Simulation summary

When a Si DB backed by three O atoms near the Si0.5Ge0.5(001)/SiO2 interface, Si0.5Ge0.5 strained to Si (3.6 Å into the amorphous SiO2 from interface 2, total charge 0, reaction: Si-H + NH3 → Si-NH2 + H2) is calculated with r²SCAN (remark: one path at one site in one model; the products have a lower arrangement; not checked against measurements), the E_FS relative to isolated neutral passivated site + NH3(g) is -0.29 eV.